Simulation summary

rev-vdW-DF2 gives an antiparallel bilayer of GaSe in AbbA AccA stacking (stacking sequence read from the bottom up, capital letters denote anions) (remark: not checked against measurements; sensitive to the choice of valence shells) an energy relative to AbbA BaaB stacking of 65.19 meV per unit cell and a vertical distance between the nearest atomic planes of adjacent layers of 3.871 angstrom. r²SCAN+rVV10 gives an antiparallel bilayer of GaSe-type AlTe on InSe in AbbA CbbC stacking (site order bottom to top, uppercase = anion, coherently strained layers) (remark: not checked against measurements) an energy relative to AbbA BaaB stacking of 1.01 meV per unit cell, a vertical distance between the nearest atomic planes of adjacent layers of 3.327 angstrom, an electrostatic potential offset between vacuum plateaus (top minus bottom) of 111.9 mV, a rigid-layer shear (C) mode frequency of 13.0 cm⁻¹, a layer-breathing phonon frequency with the layers treated as rigid of 22.3 cm⁻¹ and an interlayer electron transfer (bottom to top) of -2.76 ×10¹² cm⁻².